the gas-phase ligand-exchange reaction Ti(CH3)Cl3 + SiH3N(CH3)2 → Ti(N(CH3)2)(CH3)Cl2 + SiH3Cl was studied in ωB97X-D3(BJ), where its Ti–N internuclear separation for the new bond in the first-listed product equals 1.83 Å, its Mayer bond order of the first product's new titanium–nitrogen bond equals 1.17, its Ti Hirshfeld charge (first product) equals 0.47 e, its Si–Cl internuclear separation for the new bond in the second-listed product equals 2.05 Å, its Si–Cl Mayer bond order in the second product (new bond) equals 1.13 and its Si Hirshfeld charge (product 2) equals 0.34 e.